Calculated properties

* α-GeTe (R3m), +1% uniaxial strain along [11-20]: PBEsol (remark: without LO-TO splitting) maximum zone-center phonon frequency (no LO-TO splitting) 117 cm-1; vs observed: unstrained GeTe (rhombohedral, R3m): highest zone-centre phonon 123 cm⁻¹ (A1 mode, Raman)